Task: estimate the r2SCAN+rVV10 result for a top Sn atom (originally bonded to 5 O) carrying 1 OiPr (the surface has 1 H on its O atoms) on SnO2 (rutile, P4₂/mnm, clean (110) surface) (surface unit cell of 1.29 nm²) (remark: a state may be metastable; sensitive to the slab's thickness).
Answer: Bader net atomic charge (NAC) of Sn 2.59 e, summed ligand Bader charge -0.59 e, displacement of the Sn atom toward the vacuum 0.21 Å, shortest bond distance from the Sn atom to the surface 2.07 Å and number of remaining Sn–surface bonds 5

Q: What does r2SCAN+rVV10 give for tin at the sulfur position in rocksalt lead sulphide?
A: The QTAIM charge of the Sn atom with the defect in the +4 charge state is 0.88 e, the QTAIM charge of the Sn atom with the defect in the -1 charge state is -0.51 e and the QTAIM charge of the Sn atom with the defect in the -2 charge state is -0.65 e.